Calculated properties

## Ti3Sn (space group Pm-3m)
DFT (PBE) results
ΔEf: -0.26 eV/atom

## LaAu2Sn (space group P63/mmc)
DFT (r2SCAN) results
volume: 24.2 Å^3/atom

## Ca3N2 (space group I4/mmm)
DFT (r2SCAN) results
calculated density: 2.61 g cm⁻³
signed distance to the hull of all other phases (positive above): 297 meV per atom
atomisation energy per atom: 3.82 eV/atom
electronic DOS g(EF): 0.41 per eV per atom
expt.: Ca3N2 (Ia-3): density = 2.62 g/cm³

## IrNa2O3 (space group C2/m)
DFT (r2SCAN) results
calculated density: 7.03 g cm⁻³
signed distance to the hull of all other phases (positive above): 8 meV per atom
atomisation energy per atom: 4.34 eV/atom
electronic DOS g(EF): 0.11 per eV per atom

## Sb2PoO2 (space group C2/m)
r2SCAN+rVV10 results
total magnetic moment per atom: 0.00 Bohr magnetons per atom

## Ti3Te4 (space group P-3m1)
r2SCAN+D4 results
volume: 25.2 Å^3/atom

## TaCrMn2O6 (space group R3)
DFT (r2SCAN) results
calculated density: 6.72 g cm⁻³
signed distance to the hull of all other phases (positive above): 44 meV per atom
atomisation energy per atom: 5.96 eV/atom

## Cd3K2CsP3 (space group P63/mcm)
DFT (r2SCAN) results
calculated density: 3.97 g cm⁻³
signed distance to the hull of all other phases (positive above): 23 meV per atom
atomisation energy per atom: 2.21 eV/atom

## tetragonal BiOI (space group P4/nmm)
r2SCAN+D4 results
total magnetic moment per atom: 0.00 Bohr magnetons per atom

## LiMgZrRh (space group F-43m)
DFT (r2SCAN) results
calculated density: 5.58 g cm⁻³
atomisation energy per atom: 3.99 eV/atom
electronic DOS g(EF): 0.691 per eV per atom

## VNa2IO7 (space group P-1)
r2SCAN+U results
ΔEf: -1.51 eV/atom

## MgSiF6 (space group P312)
DFT (r2SCAN) results
total magnetic moment per atom: 0.00 Bohr magnetons per atom

## WBeB4 (space group P6/mmm)
DFT (r2SCAN) results
total magnetic moment per atom: 0.00 Bohr magnetons per atom

## SnLi4S4 (space group I222)
DFT (r2SCAN) results
volume: 20.5 Å^3/atom

## CsFeSe2 (space group C2/c)
r2SCAN+rVV10 results
volume: 31.8 Å^3/atom

## In4NaBr5 (space group Pmma)
r2SCAN+rVV10 results
calculated density: 4.81 g cm⁻³
signed distance to the hull of all other phases (positive above): 17 meV per atom
atomisation energy per atom: 2.85 eV/atom